DFT results

Q: What does HSE06 with spin–orbit coupling give for Ge/Zn0.5Mg0.5S0.5Se0.5 on GaAs(110) (remark: this method failed a lab check: barrier for electrons)?
A: The conduction band offset (Zn0.5Mg0.5S0.5Se0.5 relative to Ge) is 0.221 eV.

Q: What does HSE06 with spin–orbit coupling give for the junction between MgS and MgS0.75Te0.25 on a (110) GaAs substrate?
A: The conduction band offset (MgS0.75Te0.25 relative to MgS) is -0.0252 eV, the theoretical band gap Eg of MgS is 4.53 eV and the theoretical band gap Eg of MgS0.75Te0.25 is 2.93 eV.

Task: estimate the HSE06 with spin–orbit coupling result for In0.5Al0.5As/GaSb on In0.625Al0.375As(001).
Answer: conduction band offset (GaSb relative to In0.5Al0.5As) 0.403 eV, valence band offset (In0.5Al0.5As relative to GaSb) -1.07 eV, theoretical band gap Eg of In0.5Al0.5As 1.35 eV and theoretical band gap Eg of GaSb 0.688 eV

Q: What does HSE06 with spin–orbit coupling give for the junction between In0.5Ga0.5As and AlAs0.375Sb0.625 on a (001) InP substrate?
A: The conduction band offset (AlAs0.375Sb0.625 relative to In0.5Ga0.5As) is 0.878 eV, the valence band offset (In0.5Ga0.5As relative to AlAs0.375Sb0.625) is -0.116 eV, the theoretical band gap Eg of In0.5Ga0.5As is 0.652 eV and the theoretical band gap Eg of AlAs0.375Sb0.625 is 1.41 eV.

Task: estimate the HSE06 with spin–orbit coupling result for the junction between ZnO and Cd0.25Zn0.75O on a (0001) Cd0.125Zn0.875O substrate.
Answer: conduction band offset (Cd0.25Zn0.75O relative to ZnO) -0.498 eV, theoretical band gap Eg of ZnO 2.48 eV and theoretical band gap Eg of Cd0.25Zn0.75O 1.89 eV

Task: estimate the HSE06 with spin–orbit coupling result for the junction between GaAs0.5Sb0.5 and In0.25Al0.75As0.875Sb0.125 on a (001) InP substrate.
Answer: conduction band offset (In0.25Al0.75As0.875Sb0.125 relative to GaAs0.5Sb0.5) 0.318 eV, valence band offset (GaAs0.5Sb0.5 relative to In0.25Al0.75As0.875Sb0.125) 0.596 eV, theoretical band gap Eg of GaAs0.5Sb0.5 0.741 eV and theoretical band gap Eg of In0.25Al0.75As0.875Sb0.125 1.66 eV

Q: What does HSE06 with spin–orbit coupling give for the junction between GaN and In0.25Al0.5625Ga0.1875N on a (0001) GaN substrate?
A: The conduction band offset (In0.25Al0.5625Ga0.1875N relative to GaN) is -0.0826 eV, the theoretical band gap Eg of GaN is 3.22 eV and the theoretical band gap Eg of In0.25Al0.5625Ga0.1875N is 3.20 eV.

Q: What does HSE06 with spin–orbit coupling give for GaAs0.8125P0.1875/In0.25Al0.75P on GaAs(001)?
A: The conduction band offset (In0.25Al0.75P relative to GaAs0.8125P0.1875) is -0.178 eV, the valence band offset (GaAs0.8125P0.1875 relative to In0.25Al0.75P) is 0.768 eV, the theoretical band gap Eg of GaAs0.8125P0.1875 is 1.46 eV and the theoretical band gap Eg of In0.25Al0.75P is 2.05 eV.

Task: estimate the HSE06 with spin–orbit coupling result for InAs/In0.1875Al0.75Ga0.0625As0.375Sb0.625 on In0.75Al0.25As(001).
Answer: conduction band offset (In0.1875Al0.75Ga0.0625As0.375Sb0.625 relative to InAs) 1.27 eV, valence band offset (InAs relative to In0.1875Al0.75Ga0.0625As0.375Sb0.625) -0.137 eV, theoretical band gap Eg of InAs 0.316 eV and theoretical band gap Eg of In0.1875Al0.75Ga0.0625As0.375Sb0.625 1.45 eV

Task: estimate the a dielectric-dependent hybrid with spin–orbit coupling result for the junction between NaSbO3 and Sr0.5Pb0.5Hf0.5Ti0.5O3 on a (001) SrTiO3 substrate (remark: this method failed a lab check: barrier for electrons).
Answer: conduction band offset (Sr0.5Pb0.5Hf0.5Ti0.5O3 relative to NaSbO3) 1.93 eV

Task: estimate the HSE06 with spin–orbit coupling result for the junction between AlAs0.625P0.375 and Ge on a (110) Ge substrate (remark: this method failed a lab check: barrier for electrons).
Answer: conduction band offset (Ge relative to AlAs0.625P0.375) 0.114 eV

Task: estimate the a dielectric-dependent hybrid with spin–orbit coupling result for the junction between SrZr0.25Ti0.75O3 and SrGeO3 on a (001) NdGaO3 substrate (remark: this method failed a lab check: barrier for electrons).
Answer: conduction band offset (SrGeO3 relative to SrZr0.25Ti0.75O3) -1.36 eV

Q: What does HSE06 with spin–orbit coupling give for the junction between GaSb and Al0.4375Ga0.5625As0.25Sb0.75 on a (001) AlAs0.25Sb0.75 substrate?
A: The conduction band offset (Al0.4375Ga0.5625As0.25Sb0.75 relative to GaSb) is 0.136 eV, the valence band offset (GaSb relative to Al0.4375Ga0.5625As0.25Sb0.75) is 0.349 eV, the theoretical band gap Eg of GaSb is 0.650 eV and the theoretical band gap Eg of Al0.4375Ga0.5625As0.25Sb0.75 is 1.14 eV.

Task: estimate the HSE06 with spin–orbit coupling result for the junction between Si0.03125Ge0.96875 and Si0.625Ge0.375 on a (001) Si0.375Ge0.625 substrate.
Answer: conduction band offset (Si0.625Ge0.375 relative to Si0.03125Ge0.96875) -0.389 eV, valence band offset (Si0.03125Ge0.96875 relative to Si0.625Ge0.375) 0.510 eV, theoretical band gap Eg of Si0.03125Ge0.96875 0.729 eV and theoretical band gap Eg of Si0.625Ge0.375 0.849 eV

Q: What does HSE06 with spin–orbit coupling give for the junction between Ge and Al0.75Ga0.25As0.375P0.625 on a (110) GaAs substrate (remark: this method failed a lab check: barrier for electrons)?
A: The conduction band offset (Al0.75Ga0.25As0.375P0.625 relative to Ge) is -0.00923 eV.

Task: estimate the HSE06 with spin–orbit coupling result for Al0.1875Ga0.8125N/AlN on AlN(0001).
Answer: conduction band offset (AlN relative to Al0.1875Ga0.8125N) 1.22 eV, theoretical band gap Eg of Al0.1875Ga0.8125N 3.69 eV and theoretical band gap Eg of AlN 5.64 eV